HSE06 hybrid DFT gives Y5B (R-3m) a computed band gap of 0.00 eV.
r2SCAN meta-GGA gives SrCaAl2Si2O8F2 (C2) (-0.75% biaxial strain in the (010) plane) a cell parameter a of 6.461 Å, a b lattice parameter of 8.629 Å, a length of lattice vector c of 6.913 Å, a mass per unit volume of 3.824 g cm⁻³, a mean NN distance of 1.771 Å and a shortest center-to-vertex distance in the Sr coordination polyhedron of 2.386 Å.
r2SCAN meta-GGA gives NiCu₃ (Pm-3m) a mass per unit volume of 9.301 g cm⁻³, a mean NN distance of 2.506 Å, a cell parameter a of 3.544 Å and an average nearest-neighbor distance at the 12-coordinate Ni site of 2.506 Å.
DFT (PBEsol) predicts that MnFeAl₃ (Cmcm) has an atomic volume of 12.4 A^3/atom.
RPA@r²SCAN gives TaW₂N₃ (P4/mmm) (remark: doubtful: it includes the strain energy of another functional's geometry) a formation energy from the elements of -0.51 eV/atom.
r2SCAN meta-GGA gives Pb₂Ag₂SeTeF₂ (P4mm) a hole effective mass (harmonic mean over directions) of 0.376 m_0.
r2SCAN meta-GGA gives Ti₄Fe (I4/m) (P = 6 GPa) a cell parameter a of 7.046 Å, a length of lattice vector c of 2.963 Å, a mass per unit volume of 5.585 g cm⁻³, a mean NN distance of 2.524 Å, a shortest center-to-vertex distance in the Ti coordination polyhedron of 2.524 Å and a longest Ti–neighbour distance in the first coordination sphere of 2.963 Å.
r2SCAN meta-GGA gives AuCuHgSnS4 (I-4) a formation energy from the elements of -0.28 eV/atom.